Calculated properties

H interstitial near the amorphous ZrO2/amorphous Al2O3 interface, 0.3 Å from interface 2 in a-Al2O3, bonded to 1 O for q = +1 and to 2 Zr for q = -1
functional: DFT-r2SCAN
remark: one site in one model; a metastable level in HSE06; the H stays a proton, with its electrons on the stack's own atoms; the same calculation in HSE06 missed its lab check
(0/-1) charge transition level above the VBM of amorphous ZrO2: 1.13 eV